When randomly placed Ti atoms on Mo sites in Mo (Im-3m) (25.0 per 100 lattice sites) is calculated with PBEsol, the density of states at the Fermi level is 0.74 states/(eV atom).

When randomly distributed Ar_W substitutional defects in W (Im-3m, No. 229) (c = 6.0/100 per lattice site) is calculated with PBEsol, the density of states at the Fermi level is 0.49 states/(eV atom).

We ran LDA on PBEsol geometries on randomly distributed Ge_Al substitutional defects in Al<sub>2</sub>Cu (I4/mcm, No. 140) (c = 2.9/100 per lattice site, or 4% relative to Al sites only) and found that its density of states at the Fermi level is 0.32 states/(eV atom).

When randomly distributed Cl_Si substitutional defects in NiSi (Pnma, No. 62) (c = 12.0/100 per lattice site, or 24% relative to Si sites only) is calculated with PBEsol (remark: a cell changed shape, which a film might not allow), the density of states at the Fermi level is 0.40 states/(eV atom).

When an unsupported Ø 0.76 nm nanowire with [100] axial orientation, made of CTa (Fm-3m, No. 225) (18-atom Ta<sub>9</sub>C<sub>9</sub> repeat unit) is calculated with PBEsol + non-self-consistent spin-orbit coupling on rescaled r2SCAN geometries, the density of states at the Fermi level is 0.267 states/(eV atom).

We ran r2SCAN on an isolated 1.16 nm thick (0001) slab of Ti (P6<sub>3</sub>/mmc, No. 194) (thickness of 5 atomic planes) (remark: magnetic here, unlike the bulk, perhaps spuriously; functionals differ widely on its moments) and found that its density of states at the Fermi level is 0.692 states/(eV atom).

We ran PBEsol on rescaled r2SCAN geometries on an isolated 0.62 nm thick (010) slab of Si<sub>2</sub>Ti (Fddd, No. 70) (ordered nitrogen adatoms on the upper surface at 4.9 per nm², 9 atomic planes, both surfaces ending in silicon and cut 0.72 Å above the nearest underlying titanium plane, axes a, b, c in order of increasing length) (remark: partly reconstructed from the ideal cut) and found that its density of states at the Fermi level (per atom of the conductor) is 0.589 states/(eV atom).

We ran r2SCAN on an isolated 0.64 nm thick (111) slab of AlNb<sub>3</sub> (Pm-3n, No. 223) (9 atomic planes thick, aluminum outermost on each side) and found that its density of states at the Fermi level is 0.856 states/(eV atom).

When an isolated 1.88 nm thick (101) slab of Al<sub>3</sub>Hf (I4/mmm, No. 139) (D0₂₂ phase, N = 21 layers, Al-terminated both sides, cut at 0.90 Å above the next Al layer) is calculated with PBEsol + non-self-consistent spin-orbit coupling on rescaled r2SCAN geometries (remark: partly reconstructed from the ideal cut), the density of states at the Fermi level is 0.282 states/(eV atom).

When an isolated 1.1 nm thick (100) slab of CoSi (P2<sub>1</sub>3, No. 198) (20 atomic planes, top and bottom both Co/Si-terminated, each 0.87 Å from the next Co/Si layer inward as cut, ordered overlayer of 5.2 Cl adatoms per nm² on the upper surface) is calculated with RPBE on rescaled r2SCAN geometries (remark: functionals differ widely on its moments), the density of states at the Fermi level (per atom of the conductor) is 0.595 states/(eV atom).

We ran PBEsol on rescaled r2SCAN geometries on an unsupported Ø 1.58 nm nanowire with [110] axial orientation, made of NTi (Fm-3m, No. 225) (62-atom Ti<sub>31</sub>N<sub>31</sub> repeat unit) and found that its density of states at the Fermi level is 0.318 states/(eV atom).

When Ir<sub>65</sub>Ta<sub>35</sub> in amorphous form (liquid-quenched) is calculated with r2SCAN on PBEsol geometries (remark: a learned potential made the glass), the density of states at the Fermi level is 0.57 states/(eV atom).

We ran PBEsol on an isolated 0.4 nm thick (111) slab of Ni (Fm-3m, No. 225) (thickness of 2 atomic planes) and found that its density of states at the Fermi level is 1.76 states/(eV atom).

We ran LDA on PBEsol geometries on randomly placed Si vacancies in CoSi2 (Fm-3m) (12.1 per 100 lattice sites, or 18% of the Si sites, begun with parallel moments) (remark: the lattice partly rebuilt itself on relaxing; a cell changed shape, which a film might not allow; not fully relaxed) and found that its density of states at the Fermi level is 0.38 states/(eV atom).

When a free-standing 0.71 nm thick (0001) film of WC (P-6m2) (5 atomic layers, both faces W-terminated, with 6.8 O atoms/nm² adsorbed in an ordered layer on the top face) is calculated with r2SCAN, the density of states at the Fermi level (per atom of the conductor) is 0.210 states/(eV atom).

When a free-standing 0.49 nm diameter [2-1-10] nanowire of Pt2Al3 (P-3m1) (5 atoms per repeat, as Al3Pt2) is calculated with r2SCAN (remark: partly reconstructed from the ideal cut), the density of states at the Fermi level is 0.323 states/(eV atom).